| compound | symmetry | functional | GaAlSbBi–GaAlSbAs mixing energy (R3m endmembers as reference) [meV atom⁻¹] |
|---|---|---|---|
| Ga3Al3Sb3Bi2As | No. 8 | DFT-PBE | -1.388 |